formula; space group; system; functional; remark; ¹¹⁹Sn isotropic hyperfine parameter [MHz]; anisotropic part (A∥ − a)/2 of the ¹¹⁹Sn hyperfine interaction [MHz]
rutile tin(IV) oxide; P42/mnm; N incorporated on the O sublattice, charge 0, spin 1/2, about C2v symmetry, nucleus: Sn with 6 O at 2.04 to 2.07 Å, 4.7 Å from the atom with the most spin; HSE06; the isotropic part lacks core polarization; 22.8; 0.62